- interstitial C near the interface of HfO2/SiO2 on Si(001) (model 2), 0.1 Å into the amorphous SiO2 from interface 3, the second interface of SiO2 with HfO2, bonded to 2 O + 1 Si at charge +2, bonded to 1 Hf + 1 O + 1 Si at charge -1: r²SCAN (remark: one site in one model; one charge is only metastable; includes a wider rearrangement of the stack; the same calculation in HSE06 missed its lab check) thermodynamic transition level ε(0/-1) relative to the Si valence band maximum 0.77 eV
- a regular Si-Si bond with added OH near the interface of nitrided SiO2 on Si(001), 1.2 Å into the Si from interface 1: HISS (remark: one site in one model; one charge is only metastable; a lower structure may be missing; the same calculation in HSE06 missed its lab check) thermodynamic transition level ε(+1/-1) relative to the Si valence band maximum 1.42 eV